At the r2SCAN level, F on O's site in amorphous InGaZnO4 (at an O site originally bonded to Ga at 1.84 Å, Ga at 1.88 Å, Zn at 2.03 Å) (remark: a learned potential made the glass; not checked against measurements; one site in one model; in a larger cell the conduction band may take its electrons; includes a lasting rearrangement of the glass) shows a (+/−) defect level below the bottom of the conduction band of -1.20 eV.